DFT results

Calculations on the (100) surface of FeRh2S4 (space group Fd-3m) (ending in Fe over 2 S) with r2SCAN meta-GGA yield a work function of 5.19 eV.